According to r²SCAN, Eu2BN2Cl (space group #166) (remark: the magnetic order is undecided) has a net magnetization of 2.3 μB per atom. At the r²SCAN level, Cu2Co3Th (space group #38) shows a volume per atom of 15 A^3/atom. At the r2SCAN+rVV10 level, Ca2MgNi3 (space group P63/mmc) shows a volume per atom of 17 A^3/atom. At the r²SCAN level, Pd4Ti4MgLi (space group #123) shows a volumetric mass density of 7.03 g/cm³, a cohesive energy Ec of 4.39 eV atom⁻¹ and an electronic DOS g(EF) of 0.488 per eV per atom. According to r²SCAN, LiSr4AsSe3 (space group P3m1) has a volume per atom of 29 A^3/atom. At the r²SCAN level, ScInTe3 (space group Fddd) shows a net magnetization of 0.0 μB per atom. At the GGA-PBE level, InNdF6 (space group #74) shows a volumetric mass density of 2.95 g/cm³ and a decomposition energy ΔEd (compound minus competing phases) of 58 meV per atom. At the r²SCAN level, LiMnF3 (space group R32) shows a volumetric mass density of 3.54 g/cm³, a decomposition energy ΔEd (compound minus competing phases) of 39 meV per atom and a cohesive energy Ec of 4.45 eV atom⁻¹. At the r2SCAN+U level, Ag3FeAs2O8 (space group #12) shows a volume per atom of 13 A^3/atom. According to HSE, Ta2Hf4O13 (space group #46) has a calculated band-gap energy of 4.4 eV. According to r2SCANh, CuLiSe (space group #129) has a net magnetization of 0.0 μB per atom. According to DD-r2SCANH with spin-orbit coupling, perovskite LuGaO3 (space group Pnma) has a difference between the lowest direct and fundamental band gaps (E_dir − Eg) in DD-r2SCANH of 0.00 eV. According to r²SCAN, 1T-vanadium(II) bromide has a net magnetization of 0.0 μB per atom. At the r2SCAN+rVV10 level, V6SeS11 (space group #6) shows an elastic shear modulus of 30 GPa and a modulus of elasticity of 74 GPa. According to r2SCAN+U, Mn5Na2Ge2O10 (space group #5) has a net magnetization after relaxing the spin orientations of 0.12 T and a stabilization energy of the lowest collinear or noncollinear state relative to the ferromagnet of 122 meV per magnetic atom. According to r2SCAN+U, double perovskite RuCoLa2O6 has a volumetric mass density of 7.08 g/cm³ and a decomposition energy ΔEd (compound minus competing phases) of -26 meV per atom.